{"compound": "GaInSSe", "system": "2D form, uniaxial ΔL/L_0 = +1.2% along the in-plane direction orthogonal to a shortest lattice vector", "method": "r2SCAN", "ionization energy [eV]": 6.3}
{"compound": "CoO6Si2Sr", "space_group": "C2/c, monoclinic", "method": "PBE+U", "net magnetic moment [μB/atom]": 0.3}
{"compound": "PtS2", "system": "sheet", "method": "CHGNet 0.3.0 (machine-learned potential)", "lowest optical phonon at the zone centre (negative if imaginary) [cm⁻¹]": 209.8}
{"compound": "chalcopyrite As2SiZn", "method": "PET-OMat-S (machine-learned potential)", "shear modulus (Hill average) [GPa]": 44.34, "Young's modulus (Hill average) [GPa]": 108.9, "elastic constant C11 [GPa]": 108.9, "elastic constant C12 [GPa]": 44.77, "elastic constant C13 [GPa]": 47.30, "elastic constant C33 [GPa]": 104.8}
{"compound": "Na4RuIrO6", "space_group": "C2", "method": "PBE", "volume [Å³/atom]": 12}
{"compound": "MgCdSSe", "space_group": "Pmm2", "system": "+0.5% uniaxial strain along [010]", "method": "HSE06@PBE", "calculated smallest direct gap [eV]": 2.553}
{"compound": "anosovite-type N5Ta3", "system": "biaxially strained by -3.6% in the (001) plane, cell otherwise fixed", "method": "LDA", "calculated band gap [eV]": 0.9}
{"compound": "Al6AsP5", "space_group": "Cm, monoclinic", "system": "fixed Ga6P5As cell", "method": "HSE06@PBE", "calculated smallest direct gap [eV]": 1.271}